Simulation summary

## 4H-carborundum (space group P63mc), molybdenum in an interstitial position, 4H polytype, charge +2, spin 1, about Cs symmetry, nucleus: Si with 4 C at 1.76 to 2.04 Å and 1 Mo at 2.24 Å, 2.24 Å from the atom with the most spin, mean of 2 alike
DD-PBE0 on HSE06 geometries results
remark: the ground state is unsure
net spin on the atom (in its Voronoi cell): 0.047 electrons

## monoclinic hafnium(IV) oxide, vacancy-tungsten pair (Vac_O–W_Hf), charge +1, spin 1/2, on the O site with 4 Hf at a mean 2.20 Å, about C1 symmetry, nucleus: Hf with 7 O at 2.03 to 2.25 Å, 3.34 Å from the atom with the most spin
r2SCAN on HSE06 geometries results
net spin on the atom (in its Voronoi cell): 0.002 electrons

## diamond cubic elemental silicon, cobalt-gallium pair (Co_i–Ga_Si), charge 0, spin 1, about C3v symmetry, nucleus: Si with 4 Si at 2.34 to 2.39 Å and 1 Co at 2.45 Å, 2.45 Å from the atom with the most spin, mean of 3 alike
PBEsol on HSE06 geometries results
net spin on the atom (in its Voronoi cell): 0.026 electrons